GGA-PBEsol run on kesterite Ag2ZnSiS4 finished: min. optical phonon freq. at Γ (imag. as negative) = 32.30 1/cm
HSE run on HfAgGa (space group Amm2, no. 38) finished: DOS within ~0.4 eV of EF = 0.422 states/eV per atom, frequency of the highest optical mode at Γ in the computed cell = 219.2 1/cm
AM05 run on Ni2SnSb (space group P-6m2, no. 187), +2.4% biaxial strain in the (0001) plane finished: DOS within ~0.2 eV of EF = 0.491 states/eV per atom, average vF = 6.669 10⁵ m/s, E_strain = 12.42 meV atom⁻¹, ⟨σ∥⟩ (tension positive) = 5.029 GPa
HISS run on ZrScRh10 (space group C2/m, no. 12), -2.25% uniaxial strain along [100], other dimensions held finished: DOS within ~0.4 eV of EF = 0.639 states/eV per atom, E_strain = 8.435 meV atom⁻¹, σ (uniaxial, tension positive) = -8.727 GPa